Simulation summary

## perovskite SrHfO3 with 1 Zn for Sr in 8 formula units, stress-free, space group Pm
r2SCAN+rVV10 results
remark: not checked against measurements
O contribution to the valence band maximum: 0.95
fractional contribution of hafnium to the conduction band edge: 0.41
fractional contribution of oxygen to the conduction band edge: 0.24
fractional contribution of zinc to the conduction band edge: 0.24
fractional contribution of strontium to the conduction band edge: 0.12

## Ruddlesden-Popper phase Ca5Hf4O13, stress-free, space group Cmc21
r2SCAN+rVV10 results
remark: not checked against measurements
O contribution to the valence band maximum: 0.93
fractional contribution of hafnium to the conduction band edge: 0.80
fractional contribution of calcium to the conduction band edge: 0.13
fractional contribution of oxygen to the conduction band edge: 0.07

## (001) TiO2/SiO2 SL (anatase), 2 + 1 cation planes per period, cell relaxed to zero stress, C2/c
r2SCAN+rVV10 results
remark: not checked against measurements
O contribution to the valence band maximum: 0.89
Ti contribution to the valence band maximum: 0.11
fractional contribution of titanium to the conduction band edge: 0.98

## (Na, Nb) co-substituted perovskite BaTiO3 (1 Na on Ba sites and 1 Nb on Ti sites per 8 formula units), single stress-free SQS cell, R3m
r2SCAN+rVV10 results
remark: not checked against measurements
O contribution to the valence band maximum: 0.99
fractional contribution of titanium to the conduction band edge: 0.69
fractional contribution of niobium to the conduction band edge: 0.21
fractional contribution of oxygen to the conduction band edge: 0.09